With r2SCAN, we obtain for Y3ZnIn2 (space group P-3m1) a unscreened plasma energy of free electrons of 3.00 eV, a least unscreened plasma energy over polarisations of 2.92 eV, a lowest plasmon of 12.55 eV, a plasmonic quality −ε1/ε2 at 633 nm of 0.04, a sunlight absorbed by an opaque piece of 43 % and a daylight through a 10 nm film of 20 %.